DFT results

According to r²SCAN+rVV10 shifted to the HSE06 gap, Na8As2Te (space group Immm) has a calculated absorption onset relative to the band gap of 0.27 eV, a direct absorption edge (α = 10 μm⁻¹) of 2.42 eV, a direct contribution to the absorption coefficient at 589 nm of 6.3 per μm and a theoretical maximum power conversion efficiency of a 0.5 μm thick solar cell from direct absorption of 24.9 %.
At the r²SCAN+U+rVV10 shifted to the HSE06 gap level, RbGeVBr6 (space group P312) shows a calculated absorption onset relative to the band gap of 0.02 eV, a direct absorption edge (α = 10 μm⁻¹) of 1.71 eV, a direct contribution to the absorption coefficient at 589 nm of 1.7 per μm and a theoretical maximum power conversion efficiency of a 0.5 μm thick solar cell from direct absorption of 24.4 %.
At the r²SCAN+rVV10 shifted to the HSE06 gap level, HgPuCl6 (space group C2/m) shows a calculated absorption onset relative to the band gap of 0.06 eV, a direct absorption edge (α = 10 μm⁻¹) of 3.16 eV, a direct contribution to the absorption coefficient at 589 nm of 0.00 per μm and a theoretical maximum power conversion efficiency of a 0.5 μm thick solar cell from direct absorption of 16.1 %.
According to r²SCAN shifted to the HSE06 gap, Li4CrO5 (space group C2/c) has a calculated absorption onset relative to the band gap of 0.10 eV, a direct absorption edge (α = 10 μm⁻¹) of 2.79 eV, a direct contribution to the absorption coefficient at 589 nm of 0.00 per μm and a theoretical maximum power conversion efficiency of a 0.5 μm thick solar cell from direct absorption of 9.1 %.
At the r²SCAN shifted to the HSE06 gap level, Tl3NpBr2F6 (space group P-3m1) shows a calculated absorption onset relative to the band gap of 0.31 eV, a direct absorption edge (α = 10 μm⁻¹) of 4.37 eV, a direct contribution to the absorption coefficient at 589 nm of 2.8 per μm and a theoretical maximum power conversion efficiency of a 0.5 μm thick solar cell from direct absorption of 18.0 %.
According to r²SCAN+rVV10 shifted to the HSE06 gap, Pu2NI3 (space group C2/m) has a calculated absorption onset relative to the band gap of 0.20 eV, a direct absorption edge (α = 10 μm⁻¹) of 1.48 eV, a direct contribution to the absorption coefficient at 589 nm of 7.8 per μm and a theoretical maximum power conversion efficiency of a 0.5 μm thick solar cell from direct absorption of 27.3 %.
At the r²SCAN+U+rVV10 shifted to the HSE06 gap level, KAgFeCl5 (space group C2/c) shows a calculated absorption onset relative to the band gap of 0.00 eV, a direct absorption edge (α = 10 μm⁻¹) of 1.86 eV, a direct contribution to the absorption coefficient at 589 nm of 10 per μm and a theoretical maximum power conversion efficiency of a 0.5 μm thick solar cell from direct absorption of 25.5 %.
At the r²SCAN shifted to the HSE06 gap level, CaLaCuS3 (space group Pnma) shows a calculated absorption onset relative to the band gap of 0.13 eV, a direct absorption edge (α = 10 μm⁻¹) of 2.95 eV, a direct contribution to the absorption coefficient at 589 nm of 0.00 per μm and a theoretical maximum power conversion efficiency of a 0.5 μm thick solar cell from direct absorption of 11.1 %.
At the r²SCAN shifted to the HSE06 gap level, CsLiIrF6 (space group P312) shows a calculated absorption onset relative to the band gap of 0.05 eV, a direct absorption edge (α = 10 μm⁻¹) of 6.00 eV, a direct contribution to the absorption coefficient at 589 nm of 0.00 per μm and a theoretical maximum power conversion efficiency of a 0.5 μm thick solar cell from direct absorption of 4.5 %.
At the r²SCAN shifted to the HSE06 gap level, V2Fe3Ge2 (space group R3m) shows a calculated absorption onset relative to the band gap of 0.33 eV, a direct absorption edge (α = 10 μm⁻¹) of 1.77 eV, a direct contribution to the absorption coefficient at 589 nm of 59 per μm and a theoretical maximum power conversion efficiency of a 0.5 μm thick solar cell from direct absorption of 23.0 %.
At the r²SCAN+rVV10 shifted to the HSE06 gap level, Tl2AuBr4 (space group P4/mmm) shows a calculated absorption onset relative to the band gap of 0.08 eV, a direct absorption edge (α = 10 μm⁻¹) of 1.41 eV, a direct contribution to the absorption coefficient at 589 nm of 0.18 per μm and a theoretical maximum power conversion efficiency of a 0.5 μm thick solar cell from direct absorption of 20.3 %.
According to r²SCAN shifted to the HSE06 gap, Ag5SbS4 (space group Cmc2_1) has a calculated absorption onset relative to the band gap of 0.19 eV, a direct absorption edge (α = 10 μm⁻¹) of 2.57 eV, a direct contribution to the absorption coefficient at 589 nm of 5.4 per μm and a theoretical maximum power conversion efficiency of a 0.5 μm thick solar cell from direct absorption of 25.3 %.